DFT results

Ba₂Bi₂O₇ (Imma); WC (remark: doubtful: it includes the strain energy of another functional's geometry); formation energy from the elements: -1.7 eV/atom
GeS₂ (germanium disulphide) (Ibam); PBEsol; formation energy from the elements: -0.3 eV/atom; vs measured: GeS2 (phase not stated): formation enthalpy = -125.4 kJ/mol (298 K)
Hf2MoPd (P4/mmm); RPA@r2SCAN; formation energy from the elements: -0.4 eV/atom
B₅P₃AsSb (R3m); LDA (remark: doubtful: it includes the strain energy of another functional's geometry); formation energy from the elements: -0.1 eV/atom
ZrIr2In (P4/mmm); vdW-DF2; formation energy from the elements: -0.5 eV/atom
GaAl₃As₂Sb₂ (P3m1); LDA; formation energy from the elements: -0.2 eV/atom
Cd4SnS5 (I4/mmm); LDA; formation energy from the elements: -0.7 eV/atom
AgCu₂Al₂ (Cm); r2SCAN; formation energy from the elements: -0.1 eV/atom